Simulation summary

At the r2SCAN meta-GGA level, a neutral vacancy on the platinum sublattice in MnPtPd2 in P4/mmm (32-atom cell, from the pure elements) (remark: doubtful: it includes the strain energy of another functional's geometry) shows an energy of formation of 1.47 eV.